DFT results

An ordered monolayer of the phosphonic acid C12H27O3P (R-PO(OH)2 → RPO3* + H2, R = dodecyl) on bare Ru(0001) (4.54 molecules per nm², 2 per cell) was studied in rev-vdW-DF2 (remark: this kind of calculation missed its lab check), where its monolayer thickness (top atom of the uncoated surface to top atom of the molecules, excluding H) equals 15.4 angstrom.
Within r²SCAN + T-matrix and Boltzmann transport, an As substitutional on Al in α-aluminum oxide (1E20 defects/cc, defect charge +2, free-carrier scattering off) (remark: this method missed its lab check on dopants that give free carriers; the defect's scattering is probably a little low) is found to have a ⟨τph-def⁻¹⟩ at 2 THz (IFC perturbation only) of 0.11 ns⁻¹, a ⟨τph-def⁻¹⟩ at 3 THz (IFC perturbation only) of 0.59 ns⁻¹, a ⟨τph-def⁻¹⟩ at 4 THz (IFC perturbation only) of 2.1 ns⁻¹, a ⟨τph-def⁻¹⟩ at 6 THz (IFC perturbation only) of 19 ns⁻¹, a ⟨τph-def⁻¹⟩ at 8 THz (IFC perturbation only) of 64 ns⁻¹ and a ⟨τph-def⁻¹⟩ at 12 THz (IFC perturbation only) of 120 ns⁻¹.
The reaction Ru(tmm)(CO)3 → Ru(tmm)(CO)2* + CO* (Ru(tmm)(CO)3 = tricarbonyl(trimethylenemethane)ruthenium) at a full inhibitor layer of methanethiol (bound by MeSH → CH3S* + ½ H2; 6.1 per nm²), less one molecule per cell, on clean Cu(111) surface (1.48 nm² of surface per supercell) was studied in r²SCAN+rVV10 (remark: a spectator ligand has slipped on or left its metal; an unconfirmed saddle; the inhibitors move aside, over an unknown barrier), where its reacting Ru-C distance at the transition state equals 2.41 angstrom and its reacting C-Cu distance at the transition state equals 1.95 angstrom.
The reaction Cl(g) → Cl(surface) on initially bare cubic TaN(100), after adsorbing 1.3 Cl per nm² (0.77 nm² cell) was studied in r²SCAN+rVV10 (remark: not checked against measurements; the starting surface has a lower form), where its mean energy of reaction for building up this coverage from zero equals -4.47 eV.